Simulation summary

SbTeU in P4/nmm, Br$_\text{Te}$ center, on 1 of 8 sublattice sites by PBEsol → average DOS within approximately ±0.4 eV of the Fermi level 2.167 states/eV per atom, spin polarization ratio near the Fermi energy 86.66 %, total spin magnetic moment of the cell 21.11 Bohr magnetons, largest on-site spin moment 2.394 Bohr magnetons
AuBr$_{6}$Cs$_{2}$Mn(100) surface in I4/mmm, 3.9 Å thin film by PBEsol → largest on-site spin moment 3.650 Bohr magnetons
PbSSeSn(010) surface in Cm, 6.3 Å thin film by PBEsol → ionisation energy 4.25 eV
BaSr2Ga2Si2 in Immm, (100) surface, 10.4 Å film by r²SCAN → average nearest-neighbor distance ⟨d$_{NN}$⟩ 2.841 angstrom, vertical distance between the film's topmost and bottommost nuclei 9.315 angstrom, shortest interatomic distance d$_{min}$ 2.362 angstrom
PtCuAl in P-3m1, (11-20) surface, 8.5 Å film by r²SCAN → average DOS within approximately ±0.2 eV of the Fermi level 0.332 states/eV per atom
V3Cr5 in Im-3m by PBEsol → average DOS within approximately ±0.4 eV of the Fermi level 0.757 states/eV per atom
Al$_{2}$NiY(100) surface in Cmmm, 10.4 Å thin film by r²SCAN → average DOS within approximately ±0.2 eV of the Fermi level 0.767 states/eV per atom
Sr2CoCuP2 in P-6m2 by TM → average DOS within approximately ±0.4 eV of the Fermi level 0.584 states/eV per atom, spin polarization ratio near the Fermi energy -45.17 %, largest on-site spin moment 0.936 Bohr magnetons
MgAgCl3 in P-31m, (10-10) surface, 22.7 Å film by PBEsol → calculated minimum direct energy gap 3.013 eV
Fe$_{2}$Ge in I4/mmm by PBEsol (remark: without LO-TO splitting) → highest Γ-point phonon frequency 256 cm^-1
As$_{2}$Co$_{2}$Mg in Fmmm by r²SCAN → net magnetic moment μ 0.27 μB/atom
Al5PSb4 in I-4, neutral Sb vacancy, 40-atom cell, from the pure elements by HSE06 (remark: doubtful: it includes the strain energy of another functional's geometry) → E$_{f}$ 3.90 eV